| compound | space group | case | theory | remark | ionisation energy [eV] |
|---|---|---|---|---|---|
| (100) α-AgF2 surface | - | outermost layer half a layer of F, subsurface half a layer of Ag, F, half a layer of F and Ag, from the bulk band edges | HSE06 | - | 8.53 |
| BaSr3O4 | Pm-3m | (210) surface, ending in SrO (out of BaSrO2) over Sr2O2, from the bulk band edges | r2SCAN | - | 3.53 |
| (11-20) KAsF6 surface | No. 166 | outermost layer 2 F, subsurface KAsF2, from the bulk band edges | HSE06 | - | 11.24 |
| (110) half-Heusler ScPdSb surface | - | outermost layer ScPdSb, subsurface ScPdSb, from the bulk band edges | r2SCAN | - | 3.95 |
| (11-1) Ga3AlN4 surface | No. 8 | outermost layer Ga2N2, subsurface GaAlN2, from the bulk band edges | r2SCAN | - | 6.03 |
| stannite Cu2CdSnS4 | I-42m | (110) surface, ending in Cu2S2 over CdSnS2, from the bulk band edges | HSE06 | - | 6.20 |
| CuZn(OH)3Cl | P21/m | (001) surface, ending in Cl over 3 H, from the bulk band edges | HSE06 | - | 6.72 |
| (011) Y4Al2O9 surface | No. 14 | outermost layer O, subsurface O and Al, from the bulk band edges | r2SCAN | - | 6.52 |
| SrCu4S3 | Cmcm | (001) surface, ending in Cu over S, from the bulk band edges | HSE06 | - | 5.77 |
| (101) CuIrSiS4 surface | No. 74 | outermost layer Si, subsurface Cu, from the bulk band edges | r2SCAN | - | 5.27 |
| Zn2SnGeN4 | I-4 | (110) surface, ending in N over ZnSn, from the bulk band edges | r2SCAN | - | 5.75 |
| C17H9Cl2NO3Pb | P-1 | (10-1) surface, ending in HCl (out of C2OH2Cl) over H (out of CH2), CH (out of CH2), C2OH (out of C2OH2Cl) and C, from the bulk band edges | r2SCAN+rVV10 | - | 6.28 |
| Cu4HfTe4 | I-42m | (001) surface, ending in Cu over 2 Te, from the bulk band edges | HSE06 | - | 4.54 |
| (201) Ca3V2O8 surface | No. 12 | outermost layer O, subsurface 2 O, from the bulk band edges | HSE06 | - | 7.97 |
| (001) double perovskite Sr2YSbO6 surface | - | outermost layer 2 O, subsurface YSb, from the bulk band edges | r2SCAN | - | 5.83 |
| (20-1) Si2TeSe3 surface | No. 8 | outermost layer Se, subsurface Te, from the bulk band edges | r2SCAN+rVV10 | - | 5.57 |
| Pr3NbO7 | Cmcm | (001) surface, ending in Pr2O3 over 2 O, from the bulk band edges | r2SCAN | 4f levels left out | 4.53 |
| (111) MnPO4·H2O surface | No. 15 | outermost layer O, subsurface O, from the bulk band edges | r2SCAN+U | - | 8.06 |
| (001) Ba4B2ON4 surface | No. 64 | outermost layer Ba, subsurface 2 N, from the bulk band edges | HSE06 | - | 3.96 |
| Ba2TaO5 | Pnma | (101) surface, ending in 2 O over Ba, from the bulk band edges | r2SCAN | - | 5.46 |
| (001) Ba2CaMgAl2F14 surface | No. 15 | outermost layer F, subsurface F and BaAlF, from the bulk band edges | r2SCAN | - | 9.07 |
| (001) Ca2CuFeO3S surface | No. 129 | outermost layer half a layer of Cu, subsurface S, from the bulk band edges | HSE06 | - | 5.70 |
| (010) C10H18Cu2N4O10 surface | No. 2 | outermost layer half a layer of H, subsurface half a layer of H and O, from the bulk band edges | HSE06 | - | 6.54 |
| cebaite-(Ce) (Ba3Ce2(CO3)5F2) | - | (001) surface plane, outermost layer 2 O, subsurface BaC, from the bulk band edges | HSE06 | - | 4.87 |